## bare copper(111), reaction Ru(tmm)(CO)3 → Ru(CO)3* + tmm* (Ru(tmm)(CO)3 = tricarbonyl(trimethylenemethane)ruthenium) at a full inhibitor layer of 1,3-diisopropylimidazol-2-ylidene (bound by IiPr → IiPr*; 1.3 per nm²), 1.48 nm² cell
optB88-vdW//r2SCAN+rVV10 results
remark: not checked against measurements
reaction energy before product desorption, relative to the separated reactants: -0.19 eV

## amorphous Al2O3 with no terminating surface groups, reaction Ru(EtCp)2 → Ru(EtCp)* + EtCp* (Ru(EtCp)2 = bis(ethylcyclopentadienyl)ruthenium) at a full inhibitor layer of aniline (bound by aniline → C6H6N* + H*; 2.7 per nm²), less one molecule per cell,, 1.11 nm² cell
r2SCAN+rVV10 results
remark: not checked against measurements; an unconfirmed saddle; one patch of a glass that a learned potential made
energy of the transition state with respect to the separated reactants: 2.94 eV
ΔE_TS = E_TS(with inhibitor) − E_TS(without inhibitor), best site on each surface: 2.32 eV

## amorphous WO3 with 4.1 OH per nm² (a model of tungsten's native oxide), carrying the product of O-H* + Ru(EtCp)(NC4H4) → O-Ru(EtCp)* + pyrrole, reaction Ru(EtCp)* + H2 → RuH(EtCp)* + H* (with that H on an atom that held the fragment), 1.46 nm² cell
rev-vdW-DF2//r2SCAN+rVV10 results
remark: not checked against measurements; includes a rearrangement of the surface; one patch of a glass that a learned potential made; the reference surface relaxed to a lower form
reaction barrier from the adsorbed state: 1.29 eV

## model SiOCH: methylated a-SiO2, 2.8 Si-CH3 nm⁻², 1.4 OH nm⁻², reaction O-H* + Ir(MeCp)(chd) → O-Ir(MeCp)(chd·H)* (Ir(MeCp)(chd) = (1,3-cyclohexadiene)(methylcyclopentadienyl)iridium), 1.45 nm² cell
HSE06-D3(BJ)//r2SCAN+rVV10 results
remark: r2SCAN+rVV10 missed its lab check on barriers; one patch of a glass that a learned potential made; the slab may have a lower form
reaction barrier from the adsorbed state: 1.52 eV
energy of the transition state with respect to the separated reactants: 0.61 eV

## bare ruthenium(0001), reaction Al(iBu)3 → Al(iBu)2* + iBu* (Al(iBu)3 = triisobutylaluminium) at a full inhibitor layer of butanethiol (bound by BuSH → C4H9S* + ½ H2; 5.7 per nm²), 1.57 nm² cell, gas at 10 Pa
transition-state theory on r2SCAN+rVV10 results
remark: not checked against measurements; a surface atom is drawn up, over an unknown barrier; from a constrained structure, not a true saddle; the final products' energy is unknown; the top may be a constrained point on the way into the layer; with estimated vibrations
log10 of the net turnover frequency in s⁻¹ at 150 °C, neglecting competing reactions: -83.5
log10 of the net turnover frequency in s⁻¹ at 250 °C, neglecting competing reactions: -68.0
log10 of the net turnover frequency in s⁻¹ at 350 °C, neglecting competing reactions: -57.5

## bare TiN(100), reaction [C6H6N]* + AlHMe2 → Me* + [C6H6N]AlHMe* (AlHMe2 = hydridodimethylaluminium) at a full inhibitor layer of aniline (bound by aniline → C6H6N* + ½ H2; 4.5 per nm²), less one molecule per cell,, 1.78 nm² cell
r2SCAN+rVV10 results
remark: not checked against measurements; in the adsorbed product the ligand only bridges to the surface
reaction energy before product desorption, relative to the separated reactants: -1.45 eV

## wurtzite CoO(0001) with 5.7 bridging OH per nm² (a model of cobalt's native oxide), reaction O-H* + Ru(tmm)(CO)3 → O-Ru(CO)3(tmm·H)* (Ru(tmm)(CO)3 = tricarbonyl(trimethylenemethane)ruthenium) at a full inhibitor layer of butylphosphonic acid (bound by BuPO3H2 → PC4H10O3* + H*; 2.8 per nm²), 1.40 nm² cell
r2SCAN+rVV10 results
remark: not checked against measurements; a higher saddle may lie on the way; a surface atom is drawn up, over an unknown barrier; an unconfirmed saddle; other bonds change too; the true top may be higher
energy of the transition state with respect to the separated reactants: 0.39 eV
reaction barrier from the adsorbed state: 1.01 eV
ΔE_TS = E_TS(with inhibitor) − E_TS(without inhibitor), best site on each surface: 0.19 eV

## bare molybdenum(110), reaction MoCl5 → MoCl4* + Cl* at a full inhibitor layer of FC6H4NH2 (bound by FC6H4NH2 → C6H5NF* + ½ H2; 2.6 per nm²), 1.54 nm² cell
rev-vdW-DF2//r2SCAN+rVV10 results
remark: not checked against measurements; other bonds change too; the inhibitors move aside, over an unknown barrier
reaction energy before product desorption, relative to the separated reactants: -2.46 eV

## Si(100)-(2×1) with Cl-Si-Si-Cl surface dimers (one Cl per dimer atom), reaction Ru(tmm)(CO)3 → Ru(tmm)(CO)2* + CO (Ru(tmm)(CO)3 = tricarbonyl(trimethylenemethane)ruthenium), 1.18 nm² cell, gas at 10 Pa
transition-state theory on HSE06-D3(BJ)//r2SCAN+rVV10 results
remark: r2SCAN+rVV10 missed its lab check on sticking probabilities
log10 of the net turnover frequency in s⁻¹ at 150 °C, neglecting competing reactions: -18.3
log10 of the net turnover frequency in s⁻¹ at 250 °C, neglecting competing reactions: -14.6
log10 of the net turnover frequency in s⁻¹ at 350 °C, neglecting competing reactions: -12.1
log10 of the net turnover frequency in s⁻¹ at 450 °C, neglecting competing reactions: -10.2

## hydroxylated m-ZrO2(-111) with 4.5 bridging OH/nm², reaction O-H* + HfCl4 → O-HfCl3* + HCl at a full inhibitor layer of (dimethylamino)trimethylsilane (bound by SiMe3(NMe2) + H* → SiC3H9* + C2H7N; 3.0 per nm²), 1.33 nm² cell, gas at 10 Pa
transition-state theory on HSE06-D3(BJ)//r2SCAN+rVV10 results
remark: not checked against measurements; from a constrained structure, not a true saddle; the top may be a constrained point on the way into the layer; with estimated vibrations
decadic logarithm of the rate coefficient in s⁻¹ for reaction out of the adsorbed state at 250 °C: -2.3

## a-Si3N4 with an areal density of 4.3 per nm² for NH2 and 4.3 per nm² for NH, reaction [C7H5O2]* + Hf(NMe2)4 → NMe2* + [C7H5O2]Hf(NMe2)3 (Hf(NMe2)4 = tetrakis(dimethylamido)hafnium) at a full inhibitor layer of benzoic acid (bound by PhCOOH + NH2* → C7H5O2* + NH3; 4.3 per nm²), less one molecule per cell,, 1.16 nm² cell, gas at 10 Pa
transition-state theory on rev-vdW-DF2//r2SCAN+rVV10 results
remark: not checked against measurements; from a constrained structure, not a true saddle; its edge-sharing tetrahedra may be unusually reactive; one patch of a glass that a learned potential made; the final products' energy is unknown; the slab has a lower form; with estimated vibrations
log10 of the net turnover frequency in s⁻¹ at 150 °C, neglecting competing reactions: -54.3
log10 of the net turnover frequency in s⁻¹ at 250 °C, neglecting competing reactions: -45.2
log10 of the net turnover frequency in s⁻¹ at 350 °C, neglecting competing reactions: -39.0

## bare tungsten(110), MoOCl4 adsorbed on a full inhibitor layer of butanethiol (bound by BuSH → C4H9S* + ½ H2; 6.1 per nm²), less one molecule per cell,, 1.48 nm² cell, gas at 10 Pa
transition-state theory on r2SCAN+rVV10 results
remark: not checked against measurements; the reference layer relaxed to a lower form; with estimated vibrations
base-10 logarithm of the equilibrium fractional coverage of the intact adsorbate at 400 °C, without reactions: 0.0

## a-HfO2 (6.7 OH/nm²), reaction [C6H6N]* + InMe3 → Me* + [C6H6N]InMe2 (InMe3 = trimethylindium) at a full inhibitor layer of aniline (bound by aniline + OH* → C6H6N* + H2O; 4.2 per nm²), less one molecule per cell,, 1.19 nm² cell, gas at 10 Pa
transition-state theory on rev-vdW-DF2//r2SCAN+rVV10 results
remark: not checked against measurements; from a constrained structure, not a true saddle; one patch of a glass that a learned potential made; the products lie above the transition state; with estimated vibrations
decadic logarithm of the rate coefficient in s⁻¹ for reaction out of the adsorbed state at 250 °C: -0.3

## bare Co(0001), MoCl5 adsorbed on a full inhibitor layer of butylphosphonic acid (bound by BuPO3H2 → PC4H10O3* + ½ H2; 5.4 per nm²), less one molecule per cell,, 1.47 nm² cell
rev-vdW-DF2//r2SCAN+rVV10 results
remark: not checked against measurements; it binds more strongly between the inhibitors; the adsorbed precursor is ionized, so this holds only at about one per cell
molecular E_ads, negative for exothermic adsorption: -1.18 eV

## amorphous MoO3, OH coverage 4.1 nm⁻² (native MoOx model), reaction Hf(MeCp)2Me2 → HfC13H17* + CH3* (Hf(MeCp)2Me2 = dimethylbis(methylcyclopentadienyl)hafnium), 1.46 nm² cell
HSE06-D3(BJ)//r2SCAN+rVV10 results
remark: not checked against measurements; its electronic state is in doubt; one patch of a glass that a learned potential made; the path was followed in a higher electronic state; the product isn't quite the equation's
reaction energy before product desorption, relative to the separated reactants: -2.99 eV

## a-Ta2O5 (4.7 OH/nm²), reaction O-H* + Ru(cymene)(chd) → O-Ru(cymene)(chd·H)* (Ru(cymene)(chd) = (1,3-cyclohexadiene)(p-cymene)ruthenium), 1.27 nm² cell, gas at 10 Pa
transition-state theory on rev-vdW-DF2//r2SCAN+rVV10 results
remark: this method missed its lab check on sticking probabilities; a lower path may exist; one patch of a glass that a learned potential made; the slab has a lower form
Arrhenius activation energy for reaction from the adsorbed state (250 °C): 0.80 eV
decadic logarithm of the rate coefficient in s⁻¹ for reaction out of the adsorbed state at 250 °C: 4.3
log10 of the site-normalized forward reaction rate in s⁻¹ at 250 °C, treating the reaction as irreversible: -0.3